Computed values

| crystal | symmetry | system | method | remark | result |
|---|---|---|---|---|---|
| Fe1 La1 Lu2 O6 | Amm2 | - | PW91 | doubtful: it includes the strain energy of another functional's geometry | formation energy from the elements -2.96 eV atom⁻¹ |
| La1 Li1 Nb1 O6 Ti1 | F4̄3m | - | SevenNet-0 (machine-learned potential) | - | formation energy from the elements -2.81 eV atom⁻¹ |
| Cd2C | Fm-3m | - | AM05 | - | lowest zone-centre optic mode frequency (negative when imaginary) 143.7 cm^-1 |
| Cs2 F7 Rb1 V1 | P4/mbm | - | PBE+U | - | atomic volume 20.9 Å³/atom |
| Al2 B3 Ga1 N6 | P3m1 | - | DFT (PBEsol) | - | formation energy from the elements -0.87 eV atom⁻¹ |
| Ba1 Bi1 Ca1 O6 Y1 | F4̄3m | - | DFT (PBEsol) | doubtful: it includes the strain energy of another functional's geometry | formation energy from the elements -2.38 eV atom⁻¹ |
| Fe3Pd | P-6m2 | - | revPBE | - | density of states N(E) averaged over approximately EF ± 0.2 eV 1.229 states/eV per atom; mean magnitude of the group velocity on the Fermi surface 2.140 10⁵ m/s; spin polarisation in the vicinity of the Fermi level -62.95 %; maximum local spin moment 2.607 μB |
| Al2 As1 In4 N4 P1 | Cm | under uniaxial strain of +3% in the [010] direction, other dimensions fixed | DFT (r2SCAN) | - | E_strain 8.472 meV per atom; axial stress under uniaxial loading (tensile positive) 5.338 GPa |
| Th2N2S | I4/mmm | - | DFT (PBEsol) | - | lowest zone-centre optic mode frequency (negative when imaginary) 57.58 cm^-1; one-third of the trace of the high-frequency dielectric tensor 8.576; n_avg (long-wavelength limit, mean over directions) 2.929 |
| orthorhombic PtSi | - | (100)-plane biaxial strain: +3%, cell clamped out of plane | DFT (PBE) | - | density of states N(E) averaged over approximately EF ± 0.2 eV 0.248 states/eV per atom |
| Ag1 Cu1 In2 | Pmm2 | pressure: 4 GPa | WC | - | density of states N(E) averaged over approximately EF ± 0.2 eV 0.283 states/eV per atom; mean magnitude of the group velocity on the Fermi surface 9.431 10⁵ m/s |
| Cr1 Ge3 Y1 | P6₃/mmc | ferromagnetically ordered | DFT (r2SCAN) | - | net spin moment 0.35 μB per atom |
| Al1 O3 Sc1 | C2/m | -2.25% equibiaxial strain in (001) | DFT (PBEsol) | - | harmonic mean of the directional hole effective masses 1.957 m₀ |
| Ga6 Mn2 Zr3 | Pmmn | - | DFT (PBE) | - | computed lowest unoccupied minus highest occupied band energy on the Brillouin-zone sampling grid (can exceed the band gap, 0 if smaller than 0.1 eV) 0.00 eV |
| Ge1 O4 Ti1 | F4̄3m | pressure: 3 GPa | DFT (PBEsol) | - | lowest zone-centre optic mode frequency (negative when imaginary) -111.5 cm^-1 |
| As1 Cd1 Cl1 Zn1 | R3m | pressure: 0.5 GPa | DFT (PBEsol) | - | unit-cell parameter a 4.116 angstrom; c lattice constant 20.40 angstrom; density 4.796 g/cm³; avg. NN distance rNN 2.491 angstrom; shortest bond length from As to its first coordination sphere 2.380 angstrom; first-shell As bond distance (max.) 2.521 angstrom |